PET-OMAD-S (machine-learned potential) predicts that Cd substituting for Hg in Cu2HgSnS4 (I-42m) (1 in 4) has a substitution energy of -0.84 eV. AM05+SOC predicts that a Sr-on-La substitution in MgLaRhGe$_{2}$ (magnesium lanthanum rhodium germanide) (I$\bar{4}$m2, No. 119) (1 in 5) (remark: doubtful: it includes the strain energy of another functional's geometry) has a substitution energy of 1.16 eV.